Computed values

trigonal MnBa₃Sb₂O₆ in P3̄m1, no. 164 (at 6 GPa) was studied in HSE06, where its net magnetic moment μ equals 0.36 μB per atom.

tetragonal RuFe₂Cr in I4/mmm, no. 139 was studied in PBEsol (remark: doubtful), where its average DOS within approximately ±0.2 eV of the Fermi level equals 1.074 states/eV per atom, its mean carrier speed at the Fermi energy equals 3.464 10⁵ m/s, its electron spin polarization in an energy window around EF equals -40.71 %, its polycrystalline shear modulus in the Voigt-Reuss-Hill approximation equals 151.2 GPa, its E_VRH equals 377.9 GPa and its C11 equals 390.0 GPa.

Within evGW0@r²SCAN, InGa5BP7 in R3m is found to have a calculated direct gap Eg,dir of 0.882 eV.

Within PBEsol, a sheet of PbFI is found to have an electron affinity (EA) of 4.26 eV.

Within r2SCAN, tetragonal Ti₄O₅ in I4/m, no. 87 is found to have a cell parameter a of 6.596 Å, a unit cell dimension c of 4.143 Å, a density ρ of 5.001 g/cc, an average distance from each atom to its closest neighbor of 2.034 Å, a minimum first-shell distance around O of 2.002 Å and a longest O–neighbour distance in the first coordination sphere of 2.132 Å. Experiment gives it a = 6.632, c = 4.156 Å (tetragonal, phase stable below 720 C, X-ray diffraction).

Within HSE06, VPd3 in P63/mmc (+1.5% biaxial strain in the (0001) plane) is found to have a net magnetic moment μ of 0.51 μB per atom.

orthorhombic ZnMgPb₂S₄ in Pmm2, no. 25 was studied in LDA, where its volume equals 20.6 Å3/atom.

Ir2Co3Ag in P3m1 was studied in PET-OMat-S (machine-learned potential), where its polycrystalline shear modulus in the Voigt-Reuss-Hill approximation equals 85.49 GPa, its E_VRH equals 221.5 GPa, its C11 equals 359.4 GPa, its C12 equals 135.0 GPa, its C13 equals 89.79 GPa and its C33 equals 293.1 GPa.